First-principles data

Task: estimate the r2SCAN on HSE06 geometries result for a Si_{Hf}-V_{O} pair in o-hafnium(IV) oxide in Pca21, No. 29 (charge +1, spin 1/2, on the O site with 4 Hf at a mean 2.18 Å, about C1 symmetry, nucleus: Hf with 6 O at 2.03 to 2.23 Å, 3.48 Å from the atom with the most spin) (remark: the electron may be partly the host's own).
Answer: Voronoi atomic spin population ρ 0.203 electrons

Task: estimate the PBEsol on HSE06 geometries result for a Sc_{Si}-Si_{C} pair in 4H-carborundum (4H polytype, charge 0, spin 1/2, on the quasi-cubic site of C and the quasi-cubic site of Si, about C3v symmetry, nucleus: Si with 4 C at 1.90 Å, 3.22 Å from the atom with the most spin).
Answer: Voronoi atomic spin population ρ 0.004 electrons